Simulation summary

Within HSE06 hybrid DFT, V2SrBa2O8 (space group R-3m) (remark: doubtful: the cell and its end members may not have kept one structure) is found to have a ΔE_mix vs. R-3m Ba3V2O8 and R-3m Sr3V2O8 of 13.61 meV per atom.